Simulation summary

According to r2SCAN+D4, Ge1 Pa1 Te1 (P4/nmm, No. 129) has a modulus of rigidity of 41 GPa and a Young's modulus (Y) of 104 GPa. According to r2SCAN+rVV10, In7 Ni9 Se4 (R-3m, No. 166) has a modulus of rigidity of 43 GPa and a Young's modulus (Y) of 113 GPa. At the r2SCAN+rVV10 level, Be2 Cl1 F7 (Cc, No. 9) shows a modulus of rigidity of 8 GPa and a Young's modulus (Y) of 20 GPa. According to r2SCAN+U, La3 O9 Ta1 V2 (P21/c, No. 14) has a modulus of rigidity of 73 GPa and a Young's modulus (Y) of 189 GPa. According to r2SCAN, Mn1 Pd2 Sc1 (P4/mmm, No. 123) has a modulus of rigidity of 36 GPa and a Young's modulus (Y) of 99 GPa. At the r2SCAN level, O9 Se2 V2 (P21/c, No. 14) shows a modulus of rigidity of 28 GPa and a Young's modulus (Y) of 69 GPa. At the r2SCAN level, Ca1 Co1 H3 (Pm-3m, No. 221) shows a modulus of rigidity of 69 GPa and a Young's modulus (Y) of 166 GPa. At the r2SCAN+rVV10 level, H2 Hg2 Nb1 S4 Ta1 (P-6m2, No. 187) shows a modulus of rigidity of 22 GPa and a Young's modulus (Y) of 57 GPa.